r2SCAN+rVV10 shifted to the HSE06 gap predicts that CeCdCl6 (C2/m) has an onset of direct absorption at 1 per μm of 3.01 eV, a theoretical onset above band gap of 0.17 eV, an onset of direct absorption at 10 per μm of 3.11 eV, a direct absorption at 589 nm of 0.00 per μm and an efficiency of an ideal solar cell 0.5 μm thick by direct absorption of 4.4 %.

r2SCAN shifted to the HSE06 gap + SOC gives K3Ac2BiSe6 (C2/m, No. 12) an onset of direct absorption at 1 per μm of 2.79 eV, a theoretical onset above band gap of 0.02 eV, an onset of direct absorption at 10 per μm of 2.79 eV, a direct absorption at 589 nm of 0.00 per μm and an efficiency of an ideal solar cell 0.5 μm thick by direct absorption of 7.2 %.

r2SCAN+rVV10 shifted to the HSE06 gap predicts that CsKPaBr6 (P-31c, No. 163) has an onset of direct absorption at 1 per μm of 4.80 eV, a theoretical onset above band gap of 1.40 eV, an onset of direct absorption at 10 per μm of 5.89 eV, a direct absorption at 589 nm of 0.00 per μm and an efficiency of an ideal solar cell 0.5 μm thick by direct absorption of 0.0 %.

r2SCAN+rVV10 shifted to the HSE06 gap predicts that C22H32N2O11 (P1, No. 1) has an onset of direct absorption at 1 per μm of 5.58 eV, a theoretical onset above band gap of 0.07 eV, an onset of direct absorption at 10 per μm of 5.60 eV, a direct absorption at 589 nm of 0.00 per μm and an efficiency of an ideal solar cell 0.5 μm thick by direct absorption of 0.0 %.

r2SCAN shifted to the HSE06 gap predicts that Li2BeCl4 (I-42m) has an onset of direct absorption at 1 per μm of 7.75 eV, a theoretical onset above band gap of 0.14 eV, an onset of direct absorption at 10 per μm of 8.26 eV, a direct absorption at 589 nm of 0.00 per μm and an efficiency of an ideal solar cell 0.5 μm thick by direct absorption of 0.0 %.

r2SCAN+rVV10 shifted to the HSE06 gap gives SmAg(C2O4)(SO4)·2H2O (P2_1/c, No. 14) (remark: 4f levels left out) an onset of direct absorption at 1 per μm of 4.31 eV, a theoretical onset above band gap of 0.00 eV, an onset of direct absorption at 10 per μm of 5.52 eV, a direct absorption at 589 nm of 0.00 per μm and an efficiency of an ideal solar cell 0.5 μm thick by direct absorption of 0.0 %.

r2SCAN shifted to the HSE06 gap gives CuAl6(PO4)4(OH)8·4H2O (P-1, No. 2) an onset of direct absorption at 1 per μm of 4.94 eV, a theoretical onset above band gap of 0.75 eV, an onset of direct absorption at 10 per μm of 6.21 eV, a direct absorption at 589 nm of 0.00 per μm and an efficiency of an ideal solar cell 0.5 μm thick by direct absorption of 0.0 %.

r2SCAN shifted to the HSE06 gap + SOC gives Pb2CdBr6 (P-3, No. 147) an onset of direct absorption at 1 per μm of 3.45 eV, a theoretical onset above band gap of 0.01 eV, an onset of direct absorption at 10 per μm of 3.65 eV, a direct absorption at 589 nm of 0.00 per μm and an efficiency of an ideal solar cell 0.5 μm thick by direct absorption of 1.5 %.

r2SCAN+rVV10 shifted to the HSE06 gap predicts that YSBr (Pmmn, No. 59) has an onset of direct absorption at 1 per μm of 4.26 eV, a theoretical onset above band gap of 0.41 eV, an onset of direct absorption at 10 per μm of 4.38 eV, a direct absorption at 589 nm of 0.00 per μm and an efficiency of an ideal solar cell 0.5 μm thick by direct absorption of 0.0 %.

r2SCAN shifted to the HSE06 gap predicts that Rb2(H6TeO6)(SO4) (P2_1/c, No. 14) has an onset of direct absorption at 1 per μm of 5.88 eV, a theoretical onset above band gap of 0.39 eV, an onset of direct absorption at 10 per μm of 7.05 eV, a direct absorption at 589 nm of 0.00 per μm and an efficiency of an ideal solar cell 0.5 μm thick by direct absorption of 0.0 %.

r2SCAN shifted to the HSE06 gap gives Li2O2 (Cmce) an onset of direct absorption at 1 per μm of 5.82 eV, a theoretical onset above band gap of 0.53 eV, an onset of direct absorption at 10 per μm of 6.19 eV, a direct absorption at 589 nm of 0.00 per μm and an efficiency of an ideal solar cell 0.5 μm thick by direct absorption of 0.0 %.

r2SCAN shifted to the HSE06 gap gives LiPuO4 (P2_1/c, No. 14) an onset of direct absorption at 1 per μm of 3.38 eV, a theoretical onset above band gap of 0.18 eV, an onset of direct absorption at 10 per μm of 3.53 eV, a direct absorption at 589 nm of 0.00 per μm and an efficiency of an ideal solar cell 0.5 μm thick by direct absorption of 1.8 %.

r2SCAN+rVV10 shifted to the HSE06 gap gives C9H21ClF3N3Si (R3c, No. 161) an onset of direct absorption at 1 per μm of 6.73 eV, a theoretical onset above band gap of 0.04 eV, an onset of direct absorption at 10 per μm of 6.87 eV, a direct absorption at 589 nm of 0.00 per μm and an efficiency of an ideal solar cell 0.5 μm thick by direct absorption of 0.0 %.

r2SCAN+rVV10 shifted to the HSE06 gap gives (NH3OH)3PO4 (R3c, No. 161) an onset of direct absorption at 1 per μm of 7.51 eV, a theoretical onset above band gap of 0.35 eV, an onset of direct absorption at 10 per μm of 8.68 eV, a direct absorption at 589 nm of 0.00 per μm and an efficiency of an ideal solar cell 0.5 μm thick by direct absorption of 0.0 %.

r2SCAN+rVV10 shifted to the HSE06 gap gives CsRbCdBr4 (P21/m) an onset of direct absorption at 1 per μm of 4.47 eV, a theoretical onset above band gap of 0.07 eV, an onset of direct absorption at 10 per μm of 5.19 eV, a direct absorption at 589 nm of 0.00 per μm and an efficiency of an ideal solar cell 0.5 μm thick by direct absorption of 0.0 %.

r2SCAN shifted to the HSE06 gap gives Na2TcF6 (P-3m1, No. 164) an onset of direct absorption at 1 per μm of 4.47 eV, a theoretical onset above band gap of 0.11 eV, an onset of direct absorption at 10 per μm of 4.55 eV, a direct absorption at 589 nm of 0.00 per μm and an efficiency of an ideal solar cell 0.5 μm thick by direct absorption of 0.0 %.

r2SCAN+rVV10 shifted to the HSE06 gap gives Tl2Pb3Br8 (C2/m, No. 12) an onset of direct absorption at 1 per μm of 3.59 eV, a theoretical onset above band gap of 0.20 eV, an onset of direct absorption at 10 per μm of 4.20 eV, a direct absorption at 589 nm of 0.00 per μm and an efficiency of an ideal solar cell 0.5 μm thick by direct absorption of 0.9 %.

r2SCAN shifted to the HSE06 gap gives KSnO2 (P-1, No. 2) an onset of direct absorption at 1 per μm of 3.82 eV, a theoretical onset above band gap of 0.21 eV, an onset of direct absorption at 10 per μm of 3.96 eV, a direct absorption at 589 nm of 0.00 per μm and an efficiency of an ideal solar cell 0.5 μm thick by direct absorption of 0.2 %.

r2SCAN shifted to the HSE06 gap gives Zr2(PO4)2(SeO4) (Cc, No. 9) an onset of direct absorption at 1 per μm of 5.67 eV, a theoretical onset above band gap of 0.24 eV, an onset of direct absorption at 10 per μm of 6.46 eV, a direct absorption at 589 nm of 0.00 per μm and an efficiency of an ideal solar cell 0.5 μm thick by direct absorption of 0.0 %.

r2SCAN+rVV10 shifted to the HSE06 gap gives Na2Al2Se3S (C2, No. 5) an onset of direct absorption at 1 per μm of 4.05 eV, a theoretical onset above band gap of 0.14 eV, an onset of direct absorption at 10 per μm of 4.97 eV, a direct absorption at 589 nm of 0.00 per μm and an efficiency of an ideal solar cell 0.5 μm thick by direct absorption of 0.0 %.

r2SCAN+U+rVV10 shifted to the HSE06 gap predicts that Co(OH)2 (C2/m, No. 12) has an onset of direct absorption at 1 per μm of 4.75 eV, a theoretical onset above band gap of 0.43 eV, an onset of direct absorption at 10 per μm of 5.98 eV, a direct absorption at 589 nm of 0.00 per μm and an efficiency of an ideal solar cell 0.5 μm thick by direct absorption of 0.0 %.

r2SCAN shifted to the HSE06 gap gives PbAs2O6 (P-31m, No. 162) an onset of direct absorption at 1 per μm of 4.28 eV, a theoretical onset above band gap of 0.42 eV, an onset of direct absorption at 10 per μm of 5.07 eV, a direct absorption at 589 nm of 0.00 per μm and an efficiency of an ideal solar cell 0.5 μm thick by direct absorption of 0.0 %.

r2SCAN+rVV10 shifted to the HSE06 gap predicts that Rb2Tl3InBr6 (C2/m, No. 12) has an onset of direct absorption at 1 per μm of 2.97 eV, a theoretical onset above band gap of 0.03 eV, an onset of direct absorption at 10 per μm of 3.74 eV, a direct absorption at 589 nm of 0.00 per μm and an efficiency of an ideal solar cell 0.5 μm thick by direct absorption of 4.8 %.

r2SCAN shifted to the HSE06 gap predicts that K2HBO2 (Cmc2_1, No. 36) has an onset of direct absorption at 1 per μm of 6.26 eV, a theoretical onset above band gap of 0.09 eV, an onset of direct absorption at 10 per μm of 6.44 eV, a direct absorption at 589 nm of 0.00 per μm and an efficiency of an ideal solar cell 0.5 μm thick by direct absorption of 0.0 %.